According to CCSD(T)//ωB97X-D3(BJ), the gas-phase DEA reaction WOCl + e⁻ → WCl⁻ + O (remark: not checked against measurements; some of this molecule's thresholds have a large triples correction) has a thermodynamic threshold (T = 0 K) of 5.95 eV.